Computed values

TiWSi (Pnma, orthorhombic)
functional: r2SCAN
mean energy of a set of vacancies: 2.46 eV

Y11Ir4Tl9 (Cmmm, orthorhombic)
functional: r2SCAN
net moment: 0.00 μB per atom

PbSnS2 (Pmc21, orthorhombic)
functional: r²SCAN+rVV10
volume: 25.2 Å³ per atom

PmAg2Cd (Fm-3m, cubic)
functional: r2SCAN
density: 8.97 g/cm³
energy above competing phases: 16 meV/atom
states at Fermi level: 0.94 per eV per atom

CuCdVO4(010) (Cmcm, orthorhombic)
functional: r2SCAN
adsorption energy of H2O on a metal or metalloid ion: -0.86 eV
adsorption energy of NH3 on a metal or metalloid ion: -1.00 eV
adsorption energy of H2O on a metal or metalloid ion less that of NH3: 0.14 eV

Pr3Si2S8Br(110) (C2/c, monoclinic)
functional: r2SCAN
surface energy: 0.46 J/m²

LiBiBr4 (P2/c)
functional: r²SCAN+rVV10
net moment: 0.00 μB per atom

Ga17O16(AsPO6)(AsO4)5 (P1, triclinic)
functional: r²SCANh
net moment: 0.00 μB per atom